## Al₂Ni₂Co(001) surface (space group I4/mmm, #139), 7.2 Å slab
HSE06 results
remark: doubtful: it includes the strain energy of another functional's geometry
surface energy: 2.2 J/m2

## SnPd₂Ti₂(10-11) surface (space group R-3m, #166), 3.7 Å slab
HSE06 results
remark: doubtful: it includes the strain energy of another functional's geometry
surface energy: 1.7 J/m2

## AgAuPt₂Sc₄(11-20) surface (space group R-3m, #166), 9.3 Å slab
r²SCAN results
surface energy: 1.2 J/m2

## CuNiLa₂O₆(11-20) surface (space group R-3, #148), 5.4 Å slab
PET-OMat-S (machine-learned potential) results
surface energy: 0.7 J/m2

## CdS (cadmium sulfide) (space group R3m, #160), (11-20) surface plane, 6.2 Å slab
PBEsol results
surface energy: 0.4 J/m2

## PdYGe₂(001) surface (space group Cmcm, #63), 8.5 Å slab
PBEsol results
surface energy: 1.0 J/m2

## ordered InP₀.₅As₀.₅(100) surface (space group Pmn2₁, #31), 8.5 Å slab
PBEsol results
surface energy: 0.6 J/m2

## NiSe2 (space group I41/amd), (001) surface, 9.7 Å film
HSE06 results
remark: doubtful: it includes the strain energy of another functional's geometry
surface energy: 0.4 J/m2

## Zn₂Ag₂Ba(100) surface (space group I4/mmm, #139), 9.4 Å slab
PBEsol results
surface energy: 0.7 J/m2

## PtIr₃(110) surface (space group P4/mmm, #123), 9.6 Å slab
HSE06 results
remark: doubtful: it includes the strain energy of another functional's geometry
surface energy: 3.0 J/m2

## AlZnTi₃(110) surface (space group Cmcm, #63), 7.6 Å slab
MS-PBEl results
remark: doubtful: it includes the strain energy of another functional's geometry
surface energy: 2.0 J/m2

## CoCu3Al (space group I4mm), (110) surface, 5.6 Å film
r²SCAN results
surface energy: 1.6 J/m2